Simulation summary

When the (Ti_Zr–Si_Zr) defect complex in baddeleyite (ZrO2) (C1-symmetric defect with net charge 0) is calculated with r2SCAN (remark: the structure may be metastable in r2SCAN), the mean distance from Si to 3 O neighbours (for the defect's Si) is 1.650 Å and the net spin moment is 0 μB.